{"formula": "reactant complex of the gas-phase reaction Hf(N(CH3)2)3Cp + Si(NH2)4 → Hf(NHSi(NH2)3)(N(CH3)2)3 + CpH", "case": "singlet; second reactant: a molecular model of an amino group; surface modeled: silicon nitride", "xc": "r2SCAN-D4//ωB97X-D3(BJ)", "remark": "not checked against measurements", "298 K enthalpy referenced to the isolated reactants [kJ mol⁻¹]": -25.8}
{"formula": "fcc Cu(111) / ≈15 Å melt-quenched a-TaN / fcc Cu(111)", "case": "the lowest in energy of 3 small samples, listed from the bottom up, close-packed rows parallel, the two leads aligned", "xc": "r2SCAN meta-GGA", "remark": "a learned potential made the glass", "Q_Bader/A of the lower Cu [e/nm²]": -3.3, "Bader charge transfer per unit area, TaN (positive when the TaN donates electrons) [e/nm²]": 6.0, "net Bader charge per unit area of the upper Cu [e/nm²]": -2.7}
{"formula": "the reaction CH3C(C)O* → CH3CO* + C* on Ir(111)", "xc": "r2SCAN+rVV10//rev-vdW-DF2", "remark": "not checked against measurements", "energy of reaction with all species adsorbed separately [eV]": -0.36}
{"formula": "overlayer of PF₃ on Si-terminated CoSi₂(111)", "case": "1.12 nm² cell", "xc": "r2SCAN+rVV10//rev-vdW-DF2", "remark": "not checked against measurements; at best metastable in rev-vdW-DF2", "average E_ads at 5.4 adsorbates/nm², negative for exothermic adsorption [eV]": -1.03}
{"formula": "bare amorphous InGaZnO4", "case": "etch step (*Cl)(*O)2ZnCl → the surface without it + ZnCl2(g) (ZnCl2 leaving; once the site has reacted with 2 HCl), 1.16 nm² cell", "xc": "rev-vdW-DF2//r2SCAN+rVV10", "remark": "not checked against measurements; one patch of a glass that a learned potential made; other bonds change too", "ΔE to the separated products [eV]": 1.41}
{"formula": "gas-phase dissociative ionization e⁻ + WO2H(OiPr) → WO2H⁺ + OiPr + 2 e⁻", "xc": "ωB97M-V//ωB97X-D3(BJ)", "remark": "not checked against measurements", "0 K thermochemical threshold energy [eV]": 14.20}
{"formula": "wurtzite AlN doped with Y (8.33% of all cation sites), with the dopants filling adjacent c-planes in sequence", "case": "stress-free, Al44Y4N48 cell, single domain", "xc": "DFT (PBEsol)", "remark": "the same calculation in r2SCAN+rVV10 missed its lab check", "piezoelectric strain coefficient d33 [pm/V]": 7.7, "piezoelectric strain coefficient d31 [pm/V]": -3.2, "piezoelectric strain coefficient d15 [pm/V]": -4.7, "substrate-clamped piezoelectric response d33,f along c [pm/V]": 5.33}
{"formula": "amorphous multicomponent oxide with In, Ga and Zn cations in a mole ratio of 5:1:3", "case": "O atom (bonded to 1 In, 2 Ga and 1 Zn; 2.89 Å from the defect) at an O vacancy (charge 0; the missing O was bonded to 1 Ga and 2 Zn; nearest metals Ga at 1.6 Å, Zn at 1.7 Å, Zn at 1.8 Å, In at 3.0 Å and Ga at 3.4 Å)", "xc": "HSE06 on r2SCAN geometries", "remark": "such values missed their lab check; a learned potential made the glass", "¹⁷O QCC (C_Q) [MHz]": 3.33}
{"formula": "a-Si₄O₅N₂", "case": "one Xe atom, at one cell's bottleneck, in a ring of 7 Si, 2 N and 5 O atoms, centred 1.6 Å from the nearest atom of the undisturbed glass, closest contact Xe to O 2.56 Å", "xc": "r2SCAN+rVV10", "remark": "not checked against measurements; a learned potential made the glass", "permeation barrier (highest point on the lowest-barrier path through the glass, relative to the free gas) [eV]": 5.43, "E_TS − E_min for diffusion (TS: highest point of the easiest path through the glass, min: lowest-energy site) [eV]": 4.86, "change in the permeation barrier due to zero-point motion [eV]": 0.02}
{"formula": "gas-phase protolysis Ir(MeCp)(chd) + HI → Ir(chd)I + MeCpH", "case": "MeCpH: 1-methylcyclopentadiene, chd: 1,3-cyclohexadiene", "xc": "ωB97M-V//ωB97X-D3(BJ)", "κ_Eck at 100 °C for the highest-lying TS": 1, "κ_Eck at 200 °C for the highest-lying TS": 1, "κ_Eck at 300 °C for the highest-lying TS": 1, "κ_Eck at 400 °C for the highest-lying TS": 1}
{"formula": "clean Mo(110)", "case": "C atom (bonded to 3 H and C; one of 3 alike) of intact adsorbed NEt3, coverage 0.89 per nm²", "xc": "PBEsol ΔSCF on r2SCAN+rVV10 geometries", "remark": "its lab check passed, but had no case like this; the hole is probably overscreened in this small cell; a charge-transfer final state, so the main line may lie higher", "binding energy E_b of the carbon 1s level with respect to the Fermi energy after calibration to one experimental line [eV]": 285.64}
{"formula": "aqueous cleavage of the Si-Si bond of Si(SiH3)(CH3)(OH)-SiH3 (a cluster model of silicon with carbon) by HF2⁻", "case": "3 further explicit waters, etchant at 1 mol/L, associative path", "xc": "ωB97M-V/C-PCM//B3LYP-D4", "remark": "this method missed its lab check; the change with temperature is unreliable", "log10 k (Eyring, per bond, k in s⁻¹, 80 °C, 1 M etchant)": 1.7}
{"formula": "wurtzite gallium nitride", "sg": "P6₃mc", "case": "complex of a gallium vacancy defect and the hydrogen interstitial, charge -1, C1 but nearly Cs symmetry, local vibrational mode: the 3rd highest of 4, a bend or wag of H across its bond to N", "xc": "r2SCAN meta-GGA", "isotopic shift in harmonic frequency on replacing ¹⁴N with ¹⁵N at a site 1.03 Å from the defect's H [cm-1]": -3.4}
{"formula": "clean, atomically flat MnP-type PtSi(010) surface", "case": "134 Å² surface cell", "xc": "LAK + Boltzmann transport", "remark": "the same calculation in r2SCAN missed its lab check on pure metals", "1 - p (0 for a specular surface)": 0.319, "direction-averaged (ρ − ρ_bulk)·d per surface of a thick film [μΩ cm nm]": 9.13, "resistivity increase due to surface scattering times film thickness, per surface, for thick films carrying current along [100] [μΩ cm nm]": 11.54, "resistivity increase due to surface scattering times film thickness, per surface, for thick films carrying current along [001] [μΩ cm nm]": 6.72, "1 - p, unrelaxed (0 for a specular surface)": 0.304, "fully diffuse value of one surface's contribution to (ρ − ρ_0)d in a thick film [μΩ cm nm]": 28.65}
{"formula": "gaseous SiF2(NMe2)", "case": "name: (dimethylamido)difluorosilicon", "xc": "binary-encounter-Bethe (BEB) theory on Hartree-Fock orbitals with an ωB97M-V threshold", "remark": "not checked against measurements", "total ionization cross section at an incident electron energy of 70 eV [Å²]": 11.2, "total ionization cross section at an incident electron energy of 100 eV [Å²]": 11.3, "total ionization cross section at an incident electron energy of 200 eV [Å²]": 9.52, "total ionization cross section at an incident electron energy of 500 eV [Å²]": 5.86, "total ionization cross section at an incident electron energy of 1000 eV [Å²]": 3.62}
{"formula": "gas-phase dissociative ionization e⁻ + C6H5F → C6H4F⁺ (SMILES Fc1[c]cccc1) + H + 2 e⁻", "case": "parent molecule: fluorobenzene", "xc": "ωB97M-V//ωB97X-D3(BJ)", "0 K thermochemical threshold energy [eV]": 13.80}